Within HSE06, Tl2MgS4 [Fd-3m] is found to have a computed band gap of 1.41 eV.

KCa3GaAl2Ge3O14 [Cm] was studied in G0W0 from r2SCAN, where its computed least direct gap by G0W0, before the exciton equals 6.52 eV.